Calculated properties

With GGA-PBEsol, we obtain for tetragonal RbMnSb [P4/nmm] (remark: not the ground state) a magnetization M of 1.4 Bohr magnetons per atom.